Calculated properties

formula	space group	case	method	remark	result
hexagonal MoWS4	No. 187	+1.5% [0001] uniaxial strain	PET-OMAD-S+D3(BJ) (machine-learned potential)	-	energy relative to the unstrained cell 1.033 meV/atom; uniaxial stress, positive in tension 1.307 GPa
vacancy-ordered double perovskite PtCs2Cl6	No. 225	-1.5% (001) biaxial strain	CHGNet 0.3.0 (machine-learned potential)	-	energy relative to the unstrained cell 0.680 meV/atom; mean in-plane stress, positive in tension -0.246 GPa
rhombohedral GaSc3O6	No. 146	-1.5% (11-20) biaxial strain	r²SCAN	-	energy relative to the unstrained cell 5.217 meV/atom; mean in-plane stress, positive in tension -4.761 GPa
cubic Na3As	No. 225	-0.5% [110] uniaxial strain	optB88-vdW	-	energy relative to the unstrained cell 0.048 meV/atom; uniaxial stress, positive in tension -0.142 GPa
HfZr3Se8	P-3m1	+1.5% biaxial strain in the (0001) plane	r²SCAN+rVV10	-	energy relative to the unstrained cell 4.897 meV/atom; mean in-plane stress, positive in tension 1.999 GPa
Co2PtNi	Cmmm	-0.75% uniaxial strain along [001]	PET-OMat-S (machine-learned potential)	-	energy relative to the unstrained cell 0.635 meV/atom; uniaxial stress, positive in tension -2.305 GPa
W3S4Se2	-	atomically thin sheet, both in-plane lattice constants changed by +4.5%	PBEsol	-	energy relative to the unstrained cell 57.92 meV/atom; mean in-plane stress, positive in tension 6.580 N/m
cubic Sn4Se3S	No. 221	+1.2% (111) biaxial strain	PBE	doubtful	energy relative to the unstrained cell 1.838 meV/atom
ceria (CeO2)	-	+1.5% (111) biaxial strain	PBE+D3	-	energy relative to the unstrained cell 3.660 meV/atom; mean in-plane stress, positive in tension 2.751 GPa
tetragonal Nb4HfN5	No. 87	applied [001]–[100] shear of +4.5%	PET-OMAD-S (machine-learned potential)	-	energy relative to the unstrained cell 5.961 meV/atom; shear stress 3.770 GPa
orthorhombic Sb2SSeI2	No. 31	+1.2% [010] uniaxial strain	PBE+D3(BJ)	-	energy relative to the unstrained cell 0.377 meV/atom; uniaxial stress, positive in tension 0.354 GPa
orthorhombic tridymite (SiO2)	No. 20	+2.4% biaxial strain in (001), no Poisson relaxation	Tersoff (force field)	-	energy relative to the unstrained cell 8.807 meV/atom; mean in-plane stress, positive in tension 3.650 GPa
monoclinic GeSi5N8	No. 6	-1.2% (100) biaxial strain	r²SCAN	-	energy relative to the unstrained cell 4.794 meV/atom; mean in-plane stress, positive in tension -6.050 GPa
orthorhombic MgBaTe2O7	No. 40	+1.5% [100] uniaxial strain	PBE	-	energy relative to the unstrained cell 1.721 meV/atom; uniaxial stress, positive in tension 2.612 GPa
InGa3O6	Cm	-3% biaxial strain in the (010) plane, other dimensions held	PET-OMat-S (machine-learned potential)	-	energy relative to the unstrained cell 23.38 meV/atom; mean in-plane stress, positive in tension -10.96 GPa
Sc4In2AlN7	R3m	+1.5% uniaxial strain along [0001]	PET-OMat-S (machine-learned potential)	-	energy relative to the unstrained cell 2.763 meV/atom; uniaxial stress, positive in tension 5.158 GPa